We ran HSE06 hybrid DFT on the neutral point defect V_Ba in TaCoBaO5 (space group C2/c) (32-atom supercell) and found that its average displacement of first-nearest-neighbor atoms away from the defect site is 0.056 angstrom and its largest displacement magnitude among host-lattice atoms is 0.260 angstrom.